Simulation summary

Calculations on AuTa3O8 [Ibam] with HSE yield a calculated electronic band gap of 2.68 eV.